{"formula": "Al2GeO", "sg": "I-42d, #122", "case": "holes in the valence band", "xc": "HSE06 with spin–orbit coupling", "largest ratio of power factor to scattering time at 300 K [×10¹⁰ W/(m K² s)]": 5.6, "largest ratio of power factor to scattering time at 600 K [×10¹⁰ W/(m K² s)]": 19, "largest ratio of power factor to scattering time at 900 K [×10¹⁰ W/(m K² s)]": 36}
{"formula": "NH4AgMoS4", "sg": "I-4, #82", "case": "holes in the valence band", "xc": "HSE06 with spin–orbit coupling", "largest ratio of power factor to scattering time at 300 K [×10¹⁰ W/(m K² s)]": 24, "largest ratio of power factor to scattering time at 600 K [×10¹⁰ W/(m K² s)]": 40, "largest ratio of power factor to scattering time at 900 K [×10¹⁰ W/(m K² s)]": 54}
{"formula": "YOF", "sg": "P21/c, #14", "case": "CB electrons", "xc": "HSE06 with spin–orbit coupling", "largest ratio of power factor to scattering time at 300 K [×10¹⁰ W/(m K² s)]": 3.0, "largest ratio of power factor to scattering time at 600 K [×10¹⁰ W/(m K² s)]": 8.5, "largest ratio of power factor to scattering time at 900 K [×10¹⁰ W/(m K² s)]": 16}
{"formula": "SrB2O4", "sg": "Pbcn", "case": "electrons", "xc": "HSE06 with spin–orbit coupling", "largest ratio of power factor to scattering time at 300 K [×10¹⁰ W/(m K² s)]": 3.1, "largest ratio of power factor to scattering time at 600 K [×10¹⁰ W/(m K² s)]": 9.0, "largest ratio of power factor to scattering time at 900 K [×10¹⁰ W/(m K² s)]": 15}
{"formula": "BaAl2O4", "sg": "Ama2, #40", "case": "CB electrons", "xc": "HSE06 with spin–orbit coupling", "largest ratio of power factor to scattering time at 300 K [×10¹⁰ W/(m K² s)]": 2.8, "largest ratio of power factor to scattering time at 600 K [×10¹⁰ W/(m K² s)]": 7.7, "largest ratio of power factor to scattering time at 900 K [×10¹⁰ W/(m K² s)]": 14}
{"formula": "cubic Na3Sb", "sg": "Fm-3m", "case": "electrons", "xc": "r2SCAN with spin–orbit coupling", "remark": "The undoped crystal's own electrons and holes change the coefficient by 10 μV/K or more up to 10¹⁸ per cm³ at 900 K, and the second set's often at heavier doping and lower temperature too. Those values hang on the gap, and on giving electrons and holes the same relaxation time. r2SCAN usually makes a gap too narrow. HSE06 gives these bands a gap of 0.96 eV", "largest ratio of power factor to scattering time at 300 K [×10¹⁰ W/(m K² s)]": 8.2, "largest ratio of power factor to scattering time at 600 K [×10¹⁰ W/(m K² s)]": 22, "largest ratio of power factor to scattering time at 900 K [×10¹⁰ W/(m K² s)]": 41}
{"formula": "SrPt4P6", "sg": "C2/c", "case": "holes", "xc": "r2SCAN with spin–orbit coupling", "remark": "The undoped crystal's own electrons and holes change the coefficient by 10 μV/K or more up to 10¹⁸ per cm³ at 600 K and up to 10¹⁹ at 900 K, and the second set's often at heavier doping and lower temperature too. Those values, of which some even have their sign reversed, hang on the gap, and on giving electrons and holes the same relaxation time. r2SCAN usually makes a gap too narrow. HSE06 gives these bands a gap of 0.84 eV", "largest ratio of power factor to scattering time at 300 K [×10¹⁰ W/(m K² s)]": 17, "largest ratio of power factor to scattering time at 600 K [×10¹⁰ W/(m K² s)]": 35, "largest ratio of power factor to scattering time at 900 K [×10¹⁰ W/(m K² s)]": 50}
{"formula": "Ba3Nb6Si4O26", "sg": "P-62m, #189", "case": "holes in the valence band", "xc": "r2SCAN with spin–orbit coupling", "remark": "The holes are so heavy that they may hop rather than move in bands, which the calculation assumes", "largest ratio of power factor to scattering time at 300 K [×10¹⁰ W/(m K² s)]": 13, "largest ratio of power factor to scattering time at 600 K [×10¹⁰ W/(m K² s)]": 13, "largest ratio of power factor to scattering time at 900 K [×10¹⁰ W/(m K² s)]": 12}
{"formula": "Ag2AuPS4", "sg": "Fmm2", "case": "electrons", "xc": "HSE06 with spin–orbit coupling", "(PF/τ)_max (300 K, abs(S) ≥ 100 μV/K) [×10¹⁰ W/(m K² s)]": 2.7, "(PF/τ)_max (600 K, abs(S) ≥ 100 μV/K) [×10¹⁰ W/(m K² s)]": 28}
{"formula": "BiCuW2O8", "sg": "P-1, #2", "case": "CB electrons", "xc": "r2SCAN with spin–orbit coupling", "remark": "The undoped crystal's own electrons and holes change the coefficient by 10 μV/K or more up to 10¹⁹ per cm³ at 900 K, and the second set's often at heavier doping and lower temperature too. Those values hang on the gap, and on giving electrons and holes the same relaxation time. r2SCAN usually makes a gap too narrow. HSE06 gives these bands a gap of 1.81 eV", "largest ratio of power factor to scattering time at 300 K [×10¹⁰ W/(m K² s)]": 13, "largest ratio of power factor to scattering time at 600 K [×10¹⁰ W/(m K² s)]": 25, "largest ratio of power factor to scattering time at 900 K [×10¹⁰ W/(m K² s)]": 29}
{"formula": "stannite Cu2ZnGeTe4", "case": "holes in the valence band", "xc": "r2SCAN with spin–orbit coupling", "remark": "The undoped crystal's own electrons and holes change the coefficient by 10 μV/K or more up to 10²⁰ per cm³ at 300 K, up to 10²⁰ at 600 K and up to 10²⁰ at 900 K, and the second set's often at heavier doping and lower temperature too. Those values, of which some even have their sign reversed, hang on the overlap, and on giving electrons and holes the same relaxation time. r2SCAN can close a real gap. HSE06 gives these bands a gap of 0.22 eV", "largest ratio of power factor to scattering time at 300 K [×10¹⁰ W/(m K² s)]": 5.3, "largest ratio of power factor to scattering time at 600 K [×10¹⁰ W/(m K² s)]": 20, "largest ratio of power factor to scattering time at 900 K [×10¹⁰ W/(m K² s)]": 39}
{"formula": "Bi2O3", "sg": "P63mc, #186", "case": "CB electrons", "xc": "r2SCAN with spin–orbit coupling", "(PF/τ)_max (300 K, abs(S) ≥ 100 μV/K) [×10¹⁰ W/(m K² s)]": 5.7}
{"formula": "Sr2Ca2Bi2Se", "sg": "I4/mmm, #139", "case": "holes in the valence band", "xc": "r2SCAN with spin–orbit coupling", "remark": "The undoped crystal's own electrons and holes change the coefficient by 10 μV/K or more up to 10¹⁸ per cm³ at 900 K, and the second set's often at heavier doping and lower temperature too. Those values hang on the gap, and on giving electrons and holes the same relaxation time. r2SCAN usually makes a gap too narrow. HSE06 gives these bands a gap of 0.48 eV", "largest ratio of power factor to scattering time at 300 K [×10¹⁰ W/(m K² s)]": 3.1, "largest ratio of power factor to scattering time at 600 K [×10¹⁰ W/(m K² s)]": 10, "largest ratio of power factor to scattering time at 900 K [×10¹⁰ W/(m K² s)]": 17}
{"formula": "Ga2Se5", "sg": "C2/m, #12", "case": "CB electrons", "xc": "HSE06 with spin–orbit coupling", "(PF/τ)_max (300 K, abs(S) ≥ 100 μV/K) [×10¹⁰ W/(m K² s)]": 5.7}
{"formula": "BaTiV2O8", "sg": "C2/m", "case": "holes", "xc": "HSE06 with spin–orbit coupling", "largest ratio of power factor to scattering time at 300 K [×10¹⁰ W/(m K² s)]": 9.8, "largest ratio of power factor to scattering time at 600 K [×10¹⁰ W/(m K² s)]": 17, "largest ratio of power factor to scattering time at 900 K [×10¹⁰ W/(m K² s)]": 22}
{"formula": "La2ZnO4", "sg": "C2/m", "case": "electrons", "xc": "r2SCAN with spin–orbit coupling", "largest ratio of power factor to scattering time at 300 K [×10¹⁰ W/(m K² s)]": 3.1, "largest ratio of power factor to scattering time at 600 K [×10¹⁰ W/(m K² s)]": 8.3, "largest ratio of power factor to scattering time at 900 K [×10¹⁰ W/(m K² s)]": 14}